First-principles data

HSE06 on r2SCAN geometries run on a-InGaZnO4 (low density, 5.53 g/cc), O atom (bonded to 1 Ga and 3 Zn; 2.89 Å from the defect) at an O vacancy holding two H (charge +2; as one H on metal and a hydroxyl; the missing O was bonded to 1 Ga and 2 Zn; nearest metals Ga at 2.1 Å, Zn at 2.2 Å, Zn at 2.5 Å, Zn at 3.3 Å and Ga at 3.9 Å) (remark: such values missed their lab check; a learned potential made the glass) finished: quadrupole coupling C_Q of ¹⁷O = -1.30 MHz